Simulation summary

wurtzite aluminum nitride, Be_Al–Hf_Al pair, charge -1, spin 1/2, about C1 symmetry, nucleus: Al with 4 N at 1.88 to 1.92 Å, 3.0 Å from the atom with the most spin
functional: PBEsol on HSE06 geometries
remark: the isotropic part lacks core polarization
isotropic ²⁷Al hyperfine coupling a: 13.2 MHz
axial ²⁷Al hyperfine coupling b (A∥ = a + 2b): 5.51 MHz